| Crystal | Symmetry | Theory | Density [g/cm³] | Energy above competing phases [meV/atom] | Cohesive energy [eV/atom] | States at Fermi level [per eV per atom] |
|---|---|---|---|---|---|---|
| C₂TlZr₃ | #194 | r²SCAN | 8.31 | -15 | 6.59 | 0.26 |